Simulation summary

Crystal & Symmetry & Case & Theory & Remark & ⁹¹Zr anisotropic hyperfine coupling constant b (A∥ = a + 2b) [MHz] \\
\hline
monoclinic ZrO2 & P21/c & Si on Zr's site next to Ti on Zr's site, charge -1, spin 1/2, about C1 symmetry, nucleus: Zr with 7 O at 2.06 to 2.29 Å, 3.34 Å from the atom with the most spin & PBEsol on HSE06 geometries & hardly checked against measurements for such a metal; the isotropic part lacks core polarization & 0.56 \\